Calculated properties

natalyite (NaVSi2O6) by r²SCAN → max. atomic moment 1.50 μ_B, magnetic polarization J 0.00 T, ferromagnetic stabilization energy relative to the lowest competing magnetic order -10 meV per magnetic atom